Calculated properties

## Al4Sb3As [P-43m, cubic]
r²SCAN with spin-orbit coupling results
E_inv (r2SCAN, negative for inverted bands): 1.13 eV

## pyrite-type MgTe2 [Pa-3]
r²SCAN with spin-orbit coupling results
E_inv (r2SCAN, negative for inverted bands): 1.29 eV